Simulation summary

Compound  Space group  Case  Theory  Remark  Result
rhombohedral Co2Cu2Al  R-3m  -  DFT (r2SCAN)  -  elastic modulus C33 369.5 GPa; elastic modulus C44 68.88 GPa; Poisson's ratio (Hill) 0.303; longitudinal wave velocity of the polycrystalline aggregate 6.108 km s⁻¹; transverse acoustic velocity v_T in polycrystalline form 3.249 km s⁻¹; elastic-constant Debye temperature T_D 482.2 K
tetragonal FePd4  I4/m  (1 1 0) surface, film thickness 8.6 Å  DFT (PBEsol)  -  net magnetic moment μ 0.91 μB/atom
cubic Pt7In  Fm-3m  point defect Sn_In, substitution level 1/4  r2SCAN+SOC  doubtful: it includes the strain energy of another functional's geometry  energy of substitution 0.31 eV
tetragonal BaGa3Al4  P4/mmm  neutral point defect H_i, 32-atom supercell, referenced to the pure elements  hybrid DFT (HSE06)  doubtful: it includes the strain energy of another functional's geometry  defect formation energy 0.62 eV
orthorhombic Cu3ZnAl2  Imma  (0 0 1) surface, film thickness 12.5 Å  hybrid DFT (HSE06)  -  DOS within ~0.2 eV of E_F 0.230 states/eV per atom
monoclinic ZrTi5C6  C2/m  (0 1 0) surface, film thickness 4.6 Å  HISS  -  DOS within ~0.2 eV of E_F 0.368 states/eV per atom
tetragonal Hf5BN4  I4/m  point defect C_N, substitution level 1/12  hybrid DFT (HSE06)  -  DOS within ~0.4 eV of E_F 0.192 states/eV per atom
Sc2InS  R-3m  (11-20) surface, 7.1 Å film  hybrid DFT (HSE06)  doubtful: it includes the strain energy of another functional's geometry  surface energy per unit area 1.18 J m-2